- ZnSnO₃ in the amorphous state, reaction Zn-O + H2 → Zn-H + H-O of one molecule with one Zn-O bond, at one 1.88 Å bond picked for a low product, with the attacked Zn bonded to 4 O, and the leaving O to 3 Zn at angles of 97° and 101° to the bond, before the molecule comes: r2SCAN+rVV10 (remark: a learned potential made the glass) Bader charge of the attacked Zn 1.27 e, Bader charge of the leaving O -1.24 e